| Formula | Symmetry | Functional | Result |
|---|---|---|---|
| AgSbAsO6 | C2/c, #15 | r2SCAN | conduction-band effective mass 3.00 m_0 |
| Ta2Co2Pd | P4/mbm, #127 | r2SCAN | shear modulus of elasticity 109 GPa; Young's modulus (Y) 281 GPa; Poisson's ratio (μ) 0.29; density 13.8 g cm⁻³; inverse volume compressibility 223 GPa; A^U 0.03 |
| Rb2KTl3Cl6 | C2/m, #12 | HSE06 | theoretical electronic band gap 4.60 eV |
| BiTa7O19 | P-6c2, #188 | r2SCAN shifted to the HSE06 gap | direct absorption onset at α = 1 μm⁻¹ 4.54 eV; theoretical energy difference ΔE (absorption onset minus band gap) 0.08 eV; direct absorption onset at α = 10 μm⁻¹ 4.75 eV; coefficient of direct absorption for 589 nm light 0.00 per μm; ideal solar cell efficiency for a 0.5 μm thick absorber with direct absorption only 0.0 % |
| K2CaCu6O2(AsO4)4 | C2, #5 | r2SCAN | minimum As–O interatomic distance 1.67 Å; minimum Cu–O interatomic distance 1.90 Å; minimum Ca–O interatomic distance 2.28 Å; minimum K–O interatomic distance 2.64 Å |
| MoCoPt6 | C2/m, #12 | r2SCAN | net magnetization 0.29 μB/atom |
| Mg(NH3)2Cl2 | Imma | r2SCAN+rVV10 | zz component of the Mg electric-field-gradient tensor in its principal axis system -3.20 ×10²¹ V/m²; Mg quadrupolar asymmetry parameter ηQ 0.08; magnitude of the Mg quadrupole coupling constant 15.4 MHz; maximum magnesium nuclear quadrupole resonance (NQR) frequency 4.61 MHz; zz component of the N electric-field-gradient tensor in its principal axis system -6.39 ×10²¹ V/m²; N quadrupolar asymmetry parameter ηQ 0.01 |
| HfZr2Au | P4/mmm, #123 | r2SCAN | CIE 1976 lightness 84; a* value -3; colour coordinate b* 10; C*ab 10 |